First-principles data

crystal	space group	functional	remark	formation energy [eV per atom]	observed
HfTi5In6 intermetallic	Immm	optB88-vdW	doubtful: it includes the strain energy of another functional's geometry	-0.1	-
Sc5ZrAu4 intermetallic	P4/mmm	r2SCAN+D3(BJ)	-	-0.7	-
manganese gallium oxide (MnGa2O4)	C2/m	PBEsol	not the ground state	-1.7	-
Ta3V2Mo3 intermetallic	Immm	r2SCAN	-	-0.1	-
UHg2 intermetallic	P6/mmm	rVV10	doubtful: it includes the strain energy of another functional's geometry	0.1	formation enthalpy = -3.9 kcal/mol
Sr3ScCrO6 (strontium scandium chromium oxide)	R-3c	rSCAN	not the ground state; doubtful: it includes the strain energy of another functional's geometry	-3.2	-
Al2In2PSb3	Cmm2	MACE-MPA-0 (machine-learned potential)	-	-0.2	-
Sr2CaIn2As4	C2/m	PBEsol	-	-0.8	-
Cu3AgSi2S2Se4	P1	MS0	doubtful: it includes the strain energy of another functional's geometry	-0.3	-
Sb2AsTe2	C2/m	r2SCAN	doubtful: it includes the strain energy of another functional's geometry	0.0	-
NiAs-type titanium(II) sulfide	-	optB86b-vdW	doubtful: it includes the strain energy of another functional's geometry	-1.6	formation enthalpy = -65 kcal/mol (298 K)
Ca4IrZn intermetallic	C2/c	HSE06	doubtful: it includes the strain energy of another functional's geometry	-0.2	-
WMo3SeS7	Cm	MACE-MPA-0+D3(BJ) (machine-learned potential)	-	-0.9	-
Ta2W3C5 (tantalum tungsten carbide)	P-6m2	LDA	doubtful: it includes the strain energy of another functional's geometry	-0.3	-
HgCd5S3Se3	Cm	LDA	doubtful: it includes the strain energy of another functional's geometry	-0.5	-
Mg4La3Sc intermetallic	P4/mmm	PBEsol	-	-0.1	-
Pt3Ni5	Cmmm	MACE-MPA-0 (machine-learned potential)	-	-0.1	-
Hf4ZrC5 (hafnium zirconium carbide)	I4/mmm	r2SCAN	-	-1.1	-
Al3InSb2As2	P1	LDA	doubtful: it includes the strain energy of another functional's geometry	-0.3	-
Zn2CdSeTe2	I-4m2	PBEsol+D3	-	-0.3	-
W5Mo3	R32	vdW-DF2	doubtful: it includes the strain energy of another functional's geometry	0.2	-
MoTaTi4Zr2Ge4	I4mm	PBEsol	-	-0.6	-
lanthanum yttriate (LaYO3)	R-3	r2SCAN	-	-3.8	-
TaAlCoCu3 intermetallic	R3m	RPA@r2SCAN	-	0.0	-
MnPdPt4 intermetallic	C2/m	PBEsol	not the ground state	-0.2	-
PdTeI	P4_2/mmc	r2SCAN+SOC	doubtful: it includes the strain energy of another functional's geometry	-0.4	-
CoSr3C3N3	P6_3/m	HSE06	-	-0.6	-
V6Te3Se	Amm2	rev-vdW-DF2	doubtful: it relaxed to a cell whose proportions differ from the given one's by over 8%	-0.3	-
AsSeCl	C2/m	r2SCAN+D3(BJ)	-	-0.4	-
AlIn2PSb2	I-4m2	LDA	doubtful: it includes the strain energy of another functional's geometry	-0.1	-
Cs2BrClF12	R-3	PBEsol	-	-1.4	-
ZnCd5Se3Te3	Pm	LDA	doubtful: it includes the strain energy of another functional's geometry	-0.4	-